{"formula": "monoclinic HfO2", "sg": "P21/c", "case": "Ta on Hf's site next to interstitial H, net spin 1 μB at charge -1 and 2 μB at charge -2, in a metastable form at charge -1", "xc": "HISS", "remark": "the pair isn't bound at some charges", "ΔQ (-1/-2) [amu^½ Å]": 1.72, "maximum atomic displacement between charge states -1 and -2 [angstrom]": 0.15}
{"formula": "H interstitial near the SiO2–Si(111) interface", "case": "3.4 Å into the amorphous SiO2 from interface 1, bonded to 1 O at charge +1, bonded to 1 Si at charge -1", "xc": "HSE06 hybrid DFT", "remark": "one site in one model; a metastable level; includes a wider rearrangement of the stack; its rebonding leaves an atom further out short of a bond; the H stays a proton, with its electrons on the stack's own atoms; this method missed its lab check; includes rebonding", "ΔQ (0/-1) [amu^½ Å]": 19.6}
{"formula": "alpha-aluminum oxide", "case": "Si-on-Al substitution (Si_Al), net spin 1 μB at charge 0 and 0 μB at charge -1, in a metastable form at charge 0", "xc": "r2SCAN meta-GGA", "remark": "it has rearranged away from the named sites; one charge is never the lowest (negative U)", "ΔQ (0/-1) [amu^½ Å]": 1.86, "maximum atomic displacement between charge states 0 and -1 [angstrom]": 0.17}
{"formula": "beta-gallium(III) oxide", "sg": "No. 12", "case": "As-on-Ga substitution (As_Ga), on the Ga site with 6 O neighbours at a mean 2.00 Å, net spin 1 μB at charge +1 and 0 μB at charge 0, in a metastable form at charge +1", "xc": "DD-r2SCAN", "remark": "one charge is never the lowest (negative U)", "ΔQ (+1/0) [amu^½ Å]": 3.02, "maximum atomic displacement between charge states +1 and 0 [angstrom]": 0.27}
{"formula": "O vacancy near the interface of orthorhombic Hf0.5Zr0.5O2(100) on amorphous Al2O3", "case": "5.1 Å into the amorphous Al2O3 from interface 2, at a site bonded to 3 Al", "xc": "HSE06 hybrid DFT", "remark": "one site in one model; a lower structure may be missing; this method missed its lab check; includes rebonding", "ΔQ (+2/0) [amu^½ Å]": 11.7}
{"formula": "zinc-blende CdTe", "sg": "F-43m", "case": "Cr on Cd's site, net spin 4 μB at charge 0 and 5 μB at charge -1", "xc": "HSE06 hybrid DFT", "ΔQ (0/-1) [amu^½ Å]": 4.75, "maximum atomic displacement between charge states 0 and -1 [angstrom]": 0.13}
{"formula": "rutile SnO2", "sg": "P42/mnm", "case": "Hg on Sn's site, net spin 1 μB at charge -1 and 0 μB at charge -2", "xc": "DD-r2SCAN", "ΔQ (-1/-2) [amu^½ Å]": 1.67, "maximum atomic displacement between charge states -1 and -2 [angstrom]": 0.13}
{"formula": "GaP (gallium(III) phosphide)", "case": "P-site vacancy (V_P), net spin 1 μB at charge -2 and 0 μB at charge -3", "xc": "DD-r2SCAN", "remark": "one charge is never the lowest (negative U); the same atoms are lower as another defect", "ΔQ (-2/-3) [amu^½ Å]": 4.93, "maximum atomic displacement between charge states -2 and -3 [angstrom]": 0.30}
{"formula": "beta-silicon nitride", "sg": "No. 176", "case": "P–O defect pair (P_Si–O_i), net spin 1 μB at charge -2 and 0 μB at charge -3, in a metastable form at charge -3", "xc": "HISS", "remark": "one charge is never the lowest (negative U)", "ΔQ (-2/-3) [amu^½ Å]": 8.26, "maximum atomic displacement between charge states -2 and -3 [angstrom]": 1.09}
{"formula": "alpha-quartz SiO2", "sg": "P3221", "case": "Zr on Si's site next to interstitial O, net spin 1 μB at charge +1 and 0 μB at charge 0", "xc": "HISS", "remark": "it has rearranged away from the named sites", "ΔQ (+1/0) [amu^½ Å]": 12.85, "maximum atomic displacement between charge states +1 and 0 [angstrom]": 1.16}
{"formula": "bixbyite indium(III) oxide", "case": "Ti–vacancy defect pair (Ti_In–V_In), on the In site with 6 O neighbours at a mean 2.18 Å and the In site with 6 O neighbours at a mean 2.19 Å, net spin 1 μB at charge +1 and 0 μB at charge 0", "xc": "DD-r2SCAN", "remark": "one charge is never the lowest (negative U)", "ΔQ (+1/0) [amu^½ Å]": 3.43, "maximum atomic displacement between charge states +1 and 0 [angstrom]": 0.14}
{"formula": "anatase TiO2", "sg": "I41/amd", "case": "Sc on Ti's site, net spin 1 μB at charge 0 and 0 μB at charge -1", "xc": "r2SCAN meta-GGA", "remark": "the same atoms are lower as another defect", "ΔQ (0/-1) [amu^½ Å]": 2.14, "maximum atomic displacement between charge states 0 and -1 [angstrom]": 0.17}
{"formula": "CaF2 (calcium fluoride)", "sg": "No. 225", "case": "interstitial F (F_i), net spin 0 μB at charge +1 and 1 μB at charge 0", "xc": "r2SCAN meta-GGA", "remark": "the spin is unsure; may be a broken-symmetry spin state; one charge would lose its carrier to a band", "ΔQ (+1/0) [amu^½ Å]": 9.42, "maximum atomic displacement between charge states +1 and 0 [angstrom]": 1.73}
{"formula": "zinc-blende ZnS", "sg": "No. 216", "case": "Cu-on-Zn substitution (Cu_Zn), net spin 1 μB at charge 0 and 0 μB at charge -1", "xc": "HSE06 hybrid DFT", "ΔQ (0/-1) [amu^½ Å]": 2.18, "maximum atomic displacement between charge states 0 and -1 [angstrom]": 0.10}
{"formula": "Si (silicon)", "case": "Ga–S defect pair (Ga_Si–S_Si), net spin 0 μB at charge +1 and 1 μB at charge 0", "xc": "HISS", "ΔQ (+1/0) [amu^½ Å]": 0.87, "maximum atomic displacement between charge states +1 and 0 [angstrom]": 0.07}
{"formula": "cubic Y2O3", "sg": "Ia-3", "case": "Bi on Y's site, on the Y site with 6 O neighbours at a mean 2.28 Å, net spin 1 μB at charge -1 and 0 μB at charge -2, in a metastable form at charge -2", "xc": "DD-r2SCAN", "remark": "one charge is never the lowest (negative U)", "ΔQ (-1/-2) [amu^½ Å]": 6.58, "maximum atomic displacement between charge states -1 and -2 [angstrom]": 0.42}
{"formula": "InGaZnO4 (IGZO)", "sg": "No. 10", "case": "N–Sn defect pair (N_O–Sn_Ga), with its cations ordered, on the O site with 2 Ga + 2 Zn neighbours at a mean 2.03 Å, net spin 1 μB at charge +3 and 0 μB at charge +2", "xc": "HSE06 hybrid DFT", "remark": "one charge is never the lowest (negative U); the pair isn't bound at some charges", "ΔQ (+3/+2) [amu^½ Å]": 3.20, "maximum atomic displacement between charge states +3 and +2 [angstrom]": 0.25}
{"formula": "argutite (germania)", "case": "Tc-on-Ge substitution (Tc_Ge), net spin 3 μB at charge 0 and 2 μB at charge -1", "xc": "DD-r2SCAN", "ΔQ (0/-1) [amu^½ Å]": 0.84, "maximum atomic displacement between charge states 0 and -1 [angstrom]": 0.05}
{"formula": "AlAs (aluminum arsenide)", "case": "O-on-As substitution (O_As), net spin 1 μB at charge 0 and 0 μB at charge -1", "xc": "DD-r2SCAN", "ΔQ (0/-1) [amu^½ Å]": 6.82, "maximum atomic displacement between charge states 0 and -1 [angstrom]": 0.73}
{"formula": "Ge (germanium)", "case": "Ga–S defect pair (Ga_Ge–S_Ge), net spin 1 μB at charge 0 and 0 μB at charge -1", "xc": "HSE06 hybrid DFT", "remark": "it has rearranged away from the named sites", "ΔQ (0/-1) [amu^½ Å]": 6.60, "maximum atomic displacement between charge states 0 and -1 [angstrom]": 0.81}
{"formula": "an N vacancy near the interface of SiO2 on GaN(1-100)", "case": "1.7 Å into the GaN from interface 1, at a site bonded to 4 Ga", "xc": "HSE06 hybrid DFT", "remark": "one site in one model; one charge is only metastable; the defect moves or rebonds away from this site; includes a wider rearrangement of the stack; this method missed its lab check; includes rebonding", "ΔQ (+1/-1) [amu^½ Å]": 7.3}
{"formula": "ZnO (zinc(II) oxide)", "case": "Ni-on-Zn substitution (Ni_Zn), net spin 3 μB at charge +1 and 2 μB at charge 0", "xc": "HISS", "ΔQ (+1/0) [amu^½ Å]": 1.52, "maximum atomic displacement between charge states +1 and 0 [angstrom]": 0.18}
{"formula": "O vacancy near the interface of nitrided SiO2 on 4H-SiC(11-20)", "case": "2.6 Å into the amorphous SiO2 from interface 1, at a site bonded to 2 Si", "xc": "HSE06 hybrid DFT", "remark": "one site in one model; one charge is only metastable; a charge may be bound only by the small cell; this method missed its lab check; includes rebonding", "ΔQ (+1/0) [amu^½ Å]": 17.0}
{"formula": "interstitial H near the interface of SiO2 on the polar faces of Al0.25Ga0.75N", "case": "2.4 Å into the amorphous SiO2 from interface 2, the N face, (000-1), of Al0.25Ga0.75N against SiO2, bonded to 1 O at charge +1, bonded to 1 Ga at charge -1", "xc": "HSE06 hybrid DFT", "remark": "one site in one model; its depth differs with its charge; this method missed its lab check; includes rebonding", "ΔQ (+1/-1) [amu^½ Å]": 11.3}